Compound  System  Method  Remark  Result
Si(001)-(2×1) surface terminated with hydrogen except at the reaction site  band of the bend of SiH bonded to Cl and two Si (the lower in wavenumber of 2 such; one mode per cell) at the reacting site before the step Cl* + H* → HCl(g) (with both atoms from the first of two neighbouring top atoms that aren't dimerised (SiH-Cl and GeH-H); each site atom also has an outer H), A<sub>cell</sub> = 2.4 nm²  PBEsol  not checked against measurements  surface-normal component of the infrared intensity per cell 0.0 km/mol
amorphous SiO<sub>2</sub> with a surface OH density of 4.1 nm⁻²  band of the antisymmetric C-H stretch of CH3 bonded to N (the higher in wavenumber of 2 such; one mode per cell) at the reacting site before the step O-H* + O-SiMe2(NMe2)* → (O)2SiMe2* + HNMe2 (earlier: SiMe2(NMe2)2 binds at O-H and loses NMe2 as HNMe2), A<sub>cell</sub> = 1.5 nm²  PBEsol  not checked against measurements; one small patch, and a learned potential made the glass; rough, from few k-points  in-plane IR intensity per cell (x + y) 4.9 km/mol
NH<sub>2</sub>/NH-terminated β-Si<sub>3</sub>N<sub>4</sub>(0001) (6.0 NH<sub>2</sub> nm⁻², 6.0 NH nm⁻²)  band of the less bonded N-H stretch of hydrogen-bonded NH2 bonded to Mo and Si (one mode per cell) at the reacting site after the step Mo(CO)6 → Mo(CO)5* + CO, A<sub>cell</sub> = 1.5 nm²  PBEsol  not checked against measurements; the product may have lower forms  surface-normal component of the infrared intensity per cell 7.4 km/mol
adsorbate-free (0001) surface of the α polymorph of Al<sub>2</sub>O<sub>3</sub>  band of the rock of CH3 bonded to Si (mixed with the antisymmetric Si-C stretch of CH3 bonded to Si; the 3rd highest in wavenumber of 3 such; 2 modes per cell) at the reacting site after the step SiMe3(NMe2) → SiMe3* + NMe2*, A<sub>cell</sub> = 1.4 nm²  r2SCAN+rVV10  not checked against measurements; the product may have lower forms  surface-normal component of the infrared intensity per cell 1.4 km/mol